Relaxed structures from a DFT study of an O vacancy near the interface of SiO2 on the polar faces of GaN

They can include metastable forms and reference structures, such as a clean host or a free molecule. Learned potentials proposed many of the starting structures, and made any amorphous part.

A reaction's end (Ga79H7N75O72Si33, charge +1), relaxed in HSE06:
266
Lattice="11.4786 0 0 -0.4415 11.4701 0 0.483 -0.349 25.1699" pbc="T T T"
N 8.481 7.237 0.509
N 2.32 8.875 0.454
N 4.616 11.145 0.608
N 9.402 4.213 0.708
N 3.245 5.761 0.725
N 0.139 6.506 0.736
N 5.434 8.046 0.693
N 6.269 4.911 0.751
N 10.73 9.595 0.837
N 7.742 10.385 0.847
N 1.91 0.486 0.862
N 10.335 1.218 0.915
N 7.219 1.955 0.906
N 1.031 3.496 0.863
N 4.133 2.75 0.975
Ga 4.096 9.38 1.225
Ga 8.036 5.465 1.269
Ga 1.902 7.086 1.278
Ga 10.275 7.766 1.262
Ga 7.221 8.579 1.33
Ga 1.046 10.117 1.336
Ga 6.78 0.144 1.393
Ga 3.742 0.912 1.362
Ga 8.998 2.462 1.445
Ga 2.785 4.023 1.445
Ga 11.142 4.765 1.378
Ga 5.021 6.235 1.375
Ga 0.584 1.732 1.512
Ga 5.903 3.216 1.532
Ga 9.474 10.919 1.502
N 4.114 9.348 3.222
N 3.701 0.919 3.339
N 11.166 4.753 3.333
N 8.082 5.526 3.26
N 5.011 6.287 3.315
N 1.92 7.077 3.255
N 10.271 7.807 3.25
N 7.214 8.567 3.282
N 1.042 10.1 3.293
N 6.777 0.149 3.352
N 0.603 1.707 3.43
N 8.976 2.466 3.396
N 5.895 3.221 3.443
N 2.789 4.008 3.377
N 9.439 10.876 3.423
Ga 3.24 5.804 3.945
Ga 0.14 6.555 3.905
Ga 8.528 7.29 3.941
Ga 5.439 8.08 3.922
Ga 2.372 8.845 3.931
Ga 1.933 0.408 3.969
Ga 10.309 1.198 4.033
Ga 7.216 1.929 4.015
Ga 4.11 2.71 3.998
Ga 1.021 3.504 4.002
Ga 9.393 4.268 3.969
Ga 6.34 5.028 3.982
Ga 10.76 9.571 3.954
Ga 7.66 10.344 3.978
Ga 4.569 11.107 3.961
N 1.918 0.412 5.924
N 4.11 2.723 5.948
N 1.021 3.492 5.936
N 9.39 4.265 5.922
N 6.331 5.031 5.931
N 3.255 5.8 5.889
N 0.148 6.556 5.878
N 8.529 7.303 5.908
N 5.454 8.079 5.896
N 2.376 8.856 5.892
N 10.767 9.587 5.908
N 7.665 10.348 5.935
N 4.575 11.115 5.925
N 10.31 1.187 5.983
N 7.205 1.94 5.952
Ga 3.683 0.922 6.537
Ga 2.785 4.029 6.531
Ga 11.165 4.767 6.517
Ga 1.929 7.067 6.499
Ga 10.293 7.821 6.54
Ga 6.786 0.153 6.569
Ga 0.614 1.7 6.566
Ga 8.967 2.472 6.552
Ga 5.892 3.242 6.551
Ga 8.079 5.536 6.594
Ga 5.011 6.303 6.564
Ga 7.214 8.574 6.575
Ga 4.138 9.336 6.567
Ga 1.039 10.105 6.561
Ga 9.439 10.846 6.564
N 1.948 7.074 8.43
N 6.799 0.156 8.526
N 3.68 0.933 8.487
N 0.629 1.701 8.54
N 8.954 2.461 8.491
N 5.885 3.249 8.503
N 2.764 4.052 8.469
N 11.154 4.755 8.46
N 5.018 6.301 8.531
N 10.286 7.832 8.499
N 7.224 8.581 8.546
N 4.153 9.337 8.543
N 1.042 10.116 8.537
N 9.461 10.834 8.526
N 8.064 5.531 8.564
Ga 4.083 2.761 9.034
Ga 0.179 6.554 8.995
Ga 10.293 1.185 9.054
Ga 7.191 1.958 9.142
Ga 1.019 3.528 9.11
Ga 9.398 4.234 9.131
Ga 2.359 8.825 9.129
Ga 4.578 11.156 9.104
Ga 1.952 0.412 9.172
Ga 6.291 5.012 9.226
Ga 3.244 5.813 9.162
Ga 8.538 7.309 9.199
Ga 5.486 8.052 9.205
Ga 10.786 9.571 9.219
Ga 7.696 10.361 9.193
N 4.016 2.801 10.918
N 0.238 6.548 10.867
N 10.304 1.187 10.969
N 7.149 1.954 11.103
N 0.959 3.526 11.12
N 9.382 4.197 11.075
N 3.248 5.823 11.092
N 2.393 8.845 11.077
N 7.756 10.388 11.148
N 4.552 11.183 11.071
N 1.967 0.45 11.245
N 6.237 4.983 11.242
N 8.537 7.293 11.188
N 5.5 8.08 11.235
N 10.856 9.505 11.263
Ga 0.557 1.704 11.447
Ga 4.148 9.382 11.465
Ga 11.122 4.87 11.584
Ga 6.797 0.16 11.74
Ga 3.777 1.08 11.692
Ga 8.951 2.409 11.705
Ga 5.748 3.144 11.681
Ga 10.376 7.63 11.652
Ga 9.558 10.886 11.745
Ga 2.761 4.054 11.75
Ga 8.045 5.462 11.751
Ga 1.908 7.05 11.762
Ga 7.283 8.634 11.901
Ga 1.16 10.094 11.929
Ga 4.935 6.298 11.95
O 10.657 5.991 13.071
O 4.837 2.022 13.168
H 2.719 3.968 13.279
H 1.659 7.086 13.279
O 10.7 -0.052 13.372
O 8.86 1.862 13.429
O 5.986 11.124 13.437
O 8.182 5.282 13.538
O 1.975 10.108 13.618
O 7.377 8.911 13.716
O 4.762 6.348 13.786
Si 9.606 5.514 14.226
Si 9.679 0.792 14.316
Si 6.925 10.28 14.448
Si 4.843 2.364 14.767
O 6.021 3.48 14.921
O 10.075 4.156 14.941
O 8.197 11.168 14.937
O 3.215 8.107 14.952
Si 2.619 9.605 14.999
Si 3.917 6.645 15.123
O 3.429 2.932 15.278
O 2.751 5.505 15.321
O 9.619 6.736 15.288
O 10.525 1.596 15.451
O 5.083 1.007 15.63
O 0.917 3.472 15.676
O 5.888 10.101 15.729
Si 4.477 10.881 15.794
Si 10.833 3.119 15.912
Si 2.416 4.028 15.905
O 7.342 5.745 16.026
Si 6.738 4.223 16.176
O 1.628 9.687 16.305
Si 8.498 6.846 16.428
O 4.77 6.724 16.54
O 8.188 8.435 16.636
O 7.858 3.209 16.72
O 10.524 9.794 16.782
O 5.583 4.374 17.304
Si 9.043 9.567 17.431
O 10.307 3.261 17.46
O 2.589 4.083 17.488
Si 0.5 9.558 17.465
H 3.015 10.465 17.481
O 3.952 10.748 17.517
O 8.148 10.897 17.621
Si 5.249 5.867 17.855
O 9.084 6.384 17.86
Si 8.787 3.129 18.049
O 0.584 8.127 18.225
O 0.93 10.747 18.511
O 6.58 6.352 18.687
O 8.503 1.739 18.81
O 6.389 0.093 18.923
Si 8 0.22 18.905
Si 2.713 4.825 18.896
O 4.033 5.768 18.907
O 9.422 9.147 18.953
Si 4.849 -0.208 19.124
O 8.335 4.285 19.099
Si 8.114 5.893 19.063
O 1.426 5.76 19.176
O 4.024 1.145 19.334
Si 0.974 7.261 19.554
O 2.858 3.614 19.935
Si 1.162 -0.188 20.049
O 3.981 10 20.026
O 2.252 7.995 20.217
O 1.652 1.336 20.273
Si 3.102 2.083 20.323
Si 9.405 10.053 20.303
O 8.086 10.982 20.263
O 8.587 6.566 20.442
O 10.648 11.082 20.41
O 11.202 7.135 20.587
Si 2.816 9.307 20.965
O 1.619 10.387 21.037
Si 9.748 7.332 21.271
O 9.447 8.919 21.427
O 3.935 2.198 21.688
O 5.375 0.073 22.323
O 3.231 8.896 22.467
Si 4.843 1.499 22.818
O 9.654 6.762 22.802
O 5.731 8.984 23.408
O 4.951 4.515 23.501
O 11.076 4.626 23.546
O 1.131 7.663 23.54
O 6.049 2.273 23.567
O 9.821 2.257 23.62
O 8.386 4.43 23.643
O 2.358 5.067 23.568
O 1.15 1.191 23.74
O 6.992 6.593 23.66
O 7.811 -0.23 23.804
O 4.293 6.941 23.822
Si 2.306 8.702 23.816
O 8.342 8.661 23.826
Ga 5.626 10.725 23.779
O 9.931 10.676 23.83
Si 8.546 7.076 23.941
O 1.694 10.215 23.878
O 3.728 1.039 23.963
Ga 6.626 4.035 23.972
Ga 0.792 5.909 23.951
Ga 10.882 0.915 24.116
Si 9.816 3.793 24.055
Si 3.804 5.41 24.1
Si 5.756 7.587 24.096
Si 2.339 0.29 24.279
Si 8.469 10.191 24.251
H 1.522 3.092 25.012
H 11.158 9.367 24.992
H 7.677 1.572 25.052
H 4.696 2.421 25.132
